First-principles data

Compound & Symmetry & System & Theory & Remark & Result \\
\hline
tetragonal Sr-Au-Zn compound SrAu2Zn2(100) slab & I4/mmm, no. 139 & slab thickness = 4.2 Å & optB86b-vdW & doubtful: it includes the strain energy of another functional's geometry & specific surface energy 0.96 J m-2 \\
orthorhombic indium gallium arsenide (In3GaAs4) & Pmm2, no. 25 & substitutional Al on the In site (site 2 of 2), 1 of 12 replaced & r2SCAN+rVV10+SOC & doubtful: it includes the strain energy of another functional's geometry & energy of substitution -0.45 eV \\